Computed values

Within DFT (PBEsol), YRhPO (P4/nmm) is found to have a bulk modulus B of 120 GPa.
Within r2SCAN-L, a sheet of CdSn2O2Br2 (C2/m) (3 layers) is found to have a calculated band gap E_g of 2.3 eV.